G0W0@r2SCAN predicts that MgP₄Si₂Zn (space group I4̄, no. 82) (start: r²SCAN) has a lowest direct QP gap from one-shot GW starting from r2SCAN of 2.20 eV and an E_g,dir − E_g (G0W0 on r2SCAN) of 0.00 eV.